Calculated properties

r2SCAN+U gives NiAsO3 in P21/c a density of 5.03 g/cm³ and an energy above competing phases of 145 meV/atom.
r2SCAN gives promethium oxide in Ia-3, No. 206 a density of 6.68 g/cm³ and an energy above competing phases of -472 meV/atom. Measurements on Pm2O3 (Ia-3) find a density of 6.765 g/cm³ (cubic).
r2SCAN predicts that sillenite-type Bi12GeO20 has a density of 9.10 g/cm³ and a cohesive energy of 4.03 eV/atom. In experiments on it, the density is 9.22 g/cm³.
r2SCAN+U+rVV10 gives Cu2NiTeO6 in I212121 a density of 6.30 g/cm³ and an energy above competing phases of 17 meV/atom.
r2SCAN gives Hf3Cu2Ga4 in Cm, No. 8 a density of 10.72 g/cm³, an energy above competing phases of 19 meV/atom, a cohesive energy of 4.71 eV/atom and a states at Fermi level of 0.42 per eV per atom.
r2SCAN gives La3Mn4Sn4 in Immm a density of 6.76 g/cm³, an energy above competing phases of -12 meV/atom, a cohesive energy of 3.99 eV/atom and a states at Fermi level of 0.49 per eV per atom.
r2SCAN gives Heusler Pd2HfAl a density of 10.70 g/cm³, an energy above competing phases of -6 meV/atom, a cohesive energy of 5.40 eV/atom and a states at Fermi level of 0.55 per eV per atom.
r2SCAN gives MnPdGe in P-62m, No. 189 a density of 8.42 g/cm³, an energy above competing phases of -23 meV/atom, a cohesive energy of 4.14 eV/atom and a states at Fermi level of 0.41 per eV per atom.
r2SCAN predicts that Zr2Ru5Si3 in Cmc21 has a density of 8.65 g/cm³, an energy above competing phases of 50 meV/atom, a cohesive energy of 6.42 eV/atom and a states at Fermi level of 0.62 per eV per atom.
r2SCAN predicts that ZrMnSi2 in Pbam, No. 55 has a density of 5.65 g/cm³, an energy above competing phases of 8 meV/atom, a cohesive energy of 5.21 eV/atom and a states at Fermi level of 0.34 per eV per atom.
r2SCAN gives SrZn2P2 in P-3m1, No. 164 a density of 4.55 g/cm³ and an energy above competing phases of -101 meV/atom.
r2SCAN gives Rb2K5O2Br3 in I4/mmm a density of 2.85 g/cm³, an energy above competing phases of 0 meV/atom and a cohesive energy of 2.87 eV/atom.